Calculated properties

* intermetallic CoAgCuAl (space group I4̄m2, No. 119): r2SCAN+rVV10 (remark: doubtful: it includes the strain energy of another functional's geometry) formation enthalpy 0.04 eV/atom
* ZnHgSSe (space group R3m, No. 160), lattice fixed to that of CdHgSSe: HSE06 hybrid DFT calculated min. direct gap 0.942 eV